With r²SCAN+rVV10, we obtain for the LiGe2Te3 (101) surface in Pnma a work function of 4.99 eV.
With HSE06 hybrid DFT, we obtain for K2Te3 in Cmc21 a calculated bandgap of 1.07 eV.